Calculated properties

## YAlGeO5 (Pbam), temperature: 300
Boltzmann equation in the hybrid HSE06 results
HSE06-BTE ⟨κ_l⟩ at 300 K: 10.09 W m-1 K-1
lattice thermal conductivity along the least conductive direction at 300 K (BTE, HSE06): 8.38 W m-1 K-1
anisotropy factor κ_lat(max)/κ_lat(min) at T = 300 K from the BTE with the HSE06 hybrid functional: 1.36
HSE06-BTE average phonon linewidth normalized by frequency at 300 K: 1.34 %
proportion of lattice thermal conductivity due to interband phonon tunnelling at 300 K (Boltzmann transport, HSE06): 6.43 %

## LuMgCrS4 (Imma), (110) surface
r2SCAN results
γ_surf: 0.58 J m-2

## BiSc3S6 (P21/m)
strained cells' stresses (r2SCAN+rVV10) results
longitudinal elastic constant c_l (input to AMSET): 130 GPa

## Dy3GaS6(131) (Cmc21)
r2SCAN+rVV10 results
γ_surf: 0.86 J m-2